Simulation summary

SevenNet-0 (machine-learned potential) gives rhombohedral ordered CoSe1.75S0.25 (R3, no. 146) an E_f of -0.28 eV per atom.
As measured, TiO2 (phase not stated) has a formation enthalpy of -912 kJ/mol (rhombic form). r2SCAN gives TiO2 (P63/mmc) an E_f of -3.22 eV per atom.
rVV10 gives monoclinic TaNbPdS6 (Cm, no. 8) an E_f of -0.95 eV per atom.
r2SCAN+D3(BJ) predicts that rhombohedral SnAs (R3m, no. 160) has an E_f of -0.06 eV per atom.
PET-OMat-S+D3(BJ) (machine-learned potential) gives monoclinic Ba2GeBi2 (C2/m, no. 12) an E_f of -0.66 eV per atom.
PBEsol gives triclinic RbCdGeAs2 (P-1, no. 2) an E_f of -0.29 eV per atom.
PET-OMAD-S (machine-learned potential) gives hexagonal Sc10Ga3As3 (P-62m, no. 189) an E_f of -0.90 eV per atom.
PBEsol gives Ni6Co5Al (Immm) an E_f of -0.11 eV per atom.
r2SCAN+rVV10 predicts that tetragonal RhNi2Al3 (P4/mmm, no. 123) has an E_f of -0.82 eV per atom.
mBEEF predicts that monoclinic Ga5AlPNAs4 (Cm, no. 8) (remark: doubtful: it includes the strain energy of another functional's geometry) has an E_f of -0.37 eV per atom.
PET-OMAD-S (machine-learned potential) predicts that orthorhombic NbW (Amm2, no. 38) has an E_f of -0.02 eV per atom.
r2SCAN gives tetragonal CaSc2Pt3 (P4/mmm, no. 123) an E_f of -1.23 eV per atom.
SevenNet-0 (machine-learned potential) gives La2YO3 (P-3m1) an E_f of -2.86 eV per atom.
HSE06 predicts that LaIrZn (P-6m2) (remark: doubtful: it includes the strain energy of another functional's geometry) has an E_f of -0.58 eV per atom.
LDA gives PdFeOTe (P4/nmm) (remark: doubtful: it includes the strain energy of another functional's geometry) an E_f of -0.64 eV per atom.
SCAN+rVV10 gives tetragonal ordered In0.8Ga0.2As (I4/m, no. 87) (remark: doubtful: it includes the strain energy of another functional's geometry) an E_f of -0.05 eV per atom.
r2SCAN+SOC predicts that triclinic ScSeS (P-1, no. 2) (remark: doubtful: it includes the strain energy of another functional's geometry) has an E_f of -1.73 eV per atom.
vdW-DF2 predicts that orthorhombic GaAlS3 (Pnma, no. 62) (remark: doubtful: it includes the strain energy of another functional's geometry) has an E_f of -0.98 eV per atom.
r2SCAN predicts that orthorhombic LaPtGe2 (Cmcm, no. 63) has an E_f of -1.01 eV per atom.
r2SCAN gives rhombohedral Mg3Zr2 (R-3m, no. 166) an E_f of 0.03 eV per atom.
HSE06 gives tetragonal Y4HfRh5 (P4/mmm, no. 123) (remark: doubtful: it includes the strain energy of another functional's geometry) an E_f of -1.04 eV per atom.
r2SCAN+SOC predicts that rhombohedral Hf4C3 (R-3m, no. 166) (remark: doubtful: it includes the strain energy of another functional's geometry) has an E_f of -1.00 eV per atom.
PET-OMat-S (machine-learned potential) gives Y2FeGa6 (Fm-3m) an E_f of -0.51 eV per atom.
r2SCAN gives tetragonal Co4Pt3 (I4/mmm, no. 139) an E_f of -0.08 eV per atom.
PBEsol gives CsTlTcFCl5 (Imm2) an E_f of -1.27 eV per atom.
HSE06 predicts that orthorhombic CoGa2 (Fddd, no. 70) (remark: doubtful: it includes the strain energy of another functional's geometry) has an E_f of -0.07 eV per atom.
HSE06 predicts that monoclinic Hf3Zr3P2As2 (Cm, no. 8) has an E_f of -1.03 eV per atom.
r2SCAN predicts that hexagonal CaNiPd3Ga6 (P-6m2, no. 187) has an E_f of -0.57 eV per atom.
SevenNet-l3i5 (machine-learned potential) gives tetragonal W2Co (I4/mcm, no. 140) an E_f of -0.11 eV per atom.
HSE06 gives tetragonal La2Sc2Ge2N (I4/mmm, no. 139) (remark: doubtful: it includes the strain energy of another functional's geometry) an E_f of -1.31 eV per atom.
r2SCAN gives orthorhombic BaAl2Se2Te2 (Cccm, no. 66) an E_f of -1.28 eV per atom.
PBEsol gives InGaAl3Sb5 (R3m) an E_f of -0.10 eV per atom.